DFT results

| compound | symmetry | theory | result |
|---|---|---|---|
| lanthanum stannate pyrochlore | - | HSE06 with spin-orbit coupling where it matters, at 300 K | density-of-states mass of the electrons in HSE06 0.35 mₑ |
| Cs2Li2P2Se6 | P2_1/c, #14 | the study of doping limits (r2SCAN, against HSE06's band edges) | n-type doping limit below the conduction-band bottom 1.51 eV |